FePt2 (space group I4/mmm), (110) surface, 9.6 Å film | r2SCAN | magnetic moment 1.36 μB per atom
CePd2Si2, (100) film, about 8 Å thick, with Sr for the outermost Ce | r2SCAN | magnetic moment 0.07 μB per atom
(11-20)-oriented AuEuAs surface (space group P6₃/mmc), 6.6 Å thin film | r2SCAN | magnetic moment 2.32 μB per atom
PtSnV2Se8 (space group C2/m) | LDA | magnetic moment 0.19 μB per atom
Li2MnTeO6 (space group C2), (100) surface, 9.5 Å film | r2SCAN | magnetic moment 0.30 μB per atom
(110)-oriented Pd₃CrTi₄ surface (space group P4/mmm), 10.3 Å thin film | PBEsol | magnetic moment 0.16 μB per atom
Ti3Pd2 (space group P4/mmm), (110) surface, 4.0 Å film | PBEsol | magnetic moment 0.20 μB per atom
(11-20)-oriented PbCoO₆At surface (space group P312), 7.8 Å thin film | r2SCAN | magnetic moment 0.15 μB per atom